Si(001)-2×1 surface without adsorbates, band of the symmetric Ge-H stretch of GeH2 bonded to two Ge (one mode per cell) at the reacting site after the step Ge2H6(g) → Ge2H5* + H* (at the two atoms of one dimer (bare Si and bare Ge)), 2.4 nm² cell | rev-vdW-DF2 (remark: not checked against measurements; the product may have lower forms) | IIR per cell (E ⊥ surface): 21 km/mol
α-quartz GeO₂ (#152), hafnium-fluorine pair (HfGe–FO), in its lowest form at each charge | DD-r2SCAN (remark: not checked against measurements) | defect relaxation volume in charge state +1 at EF = E_VBM: 11.2 Å3 | relaxation volume in charge state +1 with the Fermi level at the conduction band minimum: 18.8 Å3 | sensitivity of the defect formation energy to biaxial tensile strain in the (001) plane, charge state +1, electron chemical potential at the VBM: -35 meV/% | strain derivative of the defect formation energy for uniaxial stress along [100] (tensile strain positive), charge state +1, EF at the VBM, minimum over defect orientations: -37 meV/% | strain coefficient of the formation energy (tension positive) for uniaxial loading along [100] with free lateral relaxation, most positive over orientations, charge +1, Fermi level at EV: 34 meV/%